Calculated properties

ScAl<sub>7</sub>N<sub>8</sub> (Cm), Br<sub>N</sub> defect, ordered alloy structure, 2a position with 4 bonds to Al averaging 1.94 Å in the host, growth conditions minimizing the defect formation energy, μ − μ(element) = -2.19 eV for Br and -3.05 eV for N / r2SCAN with HSE06 band edges + a polaron self-interaction correction (remark: the host itself is unstable; the chemical potentials are unsure; not converged with the cell's size; not checked against measurements) / formation energy with Fermi level at valence band top (charge +1): 1.82 eV
cubic Sc2O3 (Ia-3), interstitial Ag, with the pure elements as reservoirs / HSE06 hybrid DFT (remark: a lower state may be missing; the guest may have taken a host atom's site; not checked against measurements) / formation energy with Fermi level at valence band top (charge -1): 11.07 eV